Computed values

Task: estimate the r2SCAN result for C on Si's site next to interstitial O in 4H-SiC in P63mc (4H polytype, charge 0, C1 symmetry, local vibrational mode: the highest of 6, an asymmetric C-O-Si stretch).
Answer: fraction of the mode's kinetic energy localized on the defect's O atom 0.59, fraction of the mode's kinetic energy on a C atom 1.41 Å from the defect's O atom 0.34, fraction of the mode's kinetic energy on a Si atom 1.61 Å from the defect's O atom 0.04 and angle of the mode eigenvector to the crystallographic c axis at the defect's oxygen atom 9 °

Q: What does r2SCAN give for the Au–C complex (AuSi–CSi) in diamond cubic silicon in Fd3̄m (charge +1, Cs but nearly C3v symmetry, local vibrational mode: the 2nd highest of 2)?
A: The fraction of the mode's kinetic energy localized on the defect's C atom is 0.78, the higher of the kinetic energy distribution (KED) fractions for the 2 silicon atoms 1.96 Å from the defect's carbon is 0.10, the lower of the kinetic energy distribution (KED) fractions for the 2 silicon atoms 1.96 Å from the defect's carbon is 0.10 and the angle of the mode eigenvector to a ⟨110⟩ axis at the defect's carbon atom is 0 °.

Q: What does r2SCAN give for N on O's site next to interstitial H in MgO in Fm-3m (charge 0, C3v symmetry, local vibrational mode: the highest of 2, mainly a stretch of N-H)?
A: The fraction of the mode's kinetic energy localized on the defect's H atom is 0.93, the fraction of the mode's kinetic energy localized on the defect's N atom is 0.07 and the angle of the mode eigenvector to a ⟨111⟩ axis at the defect's hydrogen atom is 0 °.

Task: estimate the r2SCAN result for the B–C complex (BSi–CSi) in α-quartz silica (charge 0, C1 symmetry, local vibrational mode: the 4th highest of 6) (remark: may lie within the host's longitudinal optical band).
Answer: fraction of the mode's kinetic energy localized on the defect's C atom 0.47, mode kinetic energy fraction on O at 1.34 Å from the defect C atom (higher value of 2 such neighbors) 0.14, fraction of the mode's kinetic energy on an O atom 1.34 Å from the defect's C (smaller fraction of 2 such atoms) 0.08 and angle of the mode eigenvector to the crystallographic c axis at the defect's carbon atom 74 °

Q: What does r2SCAN give for interstitial H next to interstitial O in zinc-blende SiGe in F-43m (an ordered alloy, charge +1, C1 symmetry, local vibrational mode: the 2nd highest of 5 found about its light atoms, a bend or wag of H across its bond to O) (remark: further local modes may be missing)?
A: The fraction of the mode's kinetic energy localized on the defect's H atom is 0.94, the fraction of the mode's kinetic energy localized on the defect's O atom is 0.06 and the angle of the mode eigenvector to a ⟨111⟩ axis at the defect's hydrogen atom is 4 °.

Task: estimate the r2SCAN result for the Al–N complex (AlZn–NO) in wurtzite zinc oxide (charge 0, Cs symmetry, local vibrational mode: the 9th highest of 9, in a phonon gap).
Answer: fraction of the mode's kinetic energy localized on the defect's Al atom 0.30, highest single-atom kinetic energy fraction of the mode among 3 O neighbors at 1.81 Å from the defect Al atom 0.16, fraction of the mode's kinetic energy on an O atom 1.81 Å from the defect's Al (2nd largest fraction among 3 such atoms) 0.11, KE(O)/KE(mode) for O at 1.81 Å from defect Al (3rd highest ratio of 3 such atoms) 0.09, kinetic energy fraction of the mode localized on a Zn atom near the defect 0.08 and angle of the mode eigenvector to the crystallographic c axis at the defect's aluminum atom 18 °

Task: estimate the r2SCAN result for S on N's site next to interstitial N in wurtzite GaN in P63mc (charge 0, Cs symmetry, local vibrational mode: the 4th highest of 4, shared by the defect's N and S, in a phonon gap).
Answer: fraction of the mode's kinetic energy localized on the defect's N atom 0.40, higher of the kinetic energy distribution (KED) fractions for the 2 gallium atoms 1.87 Å from the defect's nitrogen 0.15, lower of the kinetic energy distribution (KED) fractions for the 2 gallium atoms 1.87 Å from the defect's nitrogen 0.15, fraction of the mode's kinetic energy localized on the defect's S atom 0.14, fraction of the mode's kinetic energy on a Ga atom 2.16 Å from the defect's S atom 0.04 and angle of the mode eigenvector to the crystallographic c axis at the defect's nitrogen atom 65 °

Task: estimate the r2SCAN result for a Si self-interstitial (Siᵢ) in β-silicon nitride in P6₃/m (charge +3, Cs symmetry, local vibrational mode: the highest of 2 found about its light atoms, mostly of atoms other than the defect's Si, in a phonon gap) (remark: further local modes may be missing; may lie within the host's longitudinal optical band).
Answer: mode kinetic energy fraction on N at 1.94 Å from the defect Si atom (higher value of 2 such neighbors) 0.40, fraction of the mode's kinetic energy on an N atom 1.94 Å from the defect's Si (smaller fraction of 2 such atoms) 0.18, fraction of the mode's kinetic energy on one Si atom 2.46 Å from the defect Si atom 0.14 and kinetic energy fraction of the mode localized on a N atom near the defect 0.07

Task: estimate the r2SCAN result for the N–Y complex (NO–YTi) in anatase (titanium dioxide) (charge +1, C1 symmetry, local vibrational mode: the only one, mainly a stretch of O-N).
Answer: fraction of the mode's kinetic energy localized on the defect's N atom 0.54, normalized kinetic energy distribution (KED) weight in the mode for a neighboring O atom 1.35 Å away from the defect's N 0.45 and angle of the mode eigenvector to the crystallographic c axis at the defect's nitrogen atom 50 °

Task: estimate the r2SCAN result for the C–Mg complex (CO–MgHf) in monoclinic hafnium oxide in P2₁/c (charge +2, at a 3-fold site of O, C1 symmetry, local vibrational mode: the 3rd highest of 3) (remark: may lie within the host's longitudinal optical band).
Answer: normalized kinetic energy distribution (KED) weight in the mode for a neighboring O atom 1.33 Å away from the defect's C 0.43, normalized kinetic energy distribution (KED) weight in the mode for a neighboring O atom 1.31 Å away from the defect's C 0.34 and fraction of the mode's kinetic energy localized on the defect's C atom 0.20

Q: What does r2SCAN give for the Zn–H complex (Zn_Al–Hᵢ) in alpha-alumina in R3̄c (charge 0, C1 symmetry, local vibrational mode: the highest of 3, mainly a stretch of O-H)?
A: The fraction of the mode's kinetic energy localized on the defect's H atom is 0.94, the normalized kinetic energy distribution (KED) weight in the mode for a neighboring O atom 0.99 Å away from the defect's H is 0.06 and the angle of the mode eigenvector to the crystallographic c axis at the defect's hydrogen atom is 37 °.

Task: estimate the r2SCAN result for the vacancy–H complex (V_O–Hᵢ) in ordered Hf₀.₅Zr₀.₅O₂ in Pc (polar orthorhombic phase, Hf and Zr in alternate (001) planes, charge -3, at a 3-fold site of O, C1 symmetry, local vibrational mode: the highest of 3).
Answer: fraction of the mode's kinetic energy localized on the defect's H atom 0.99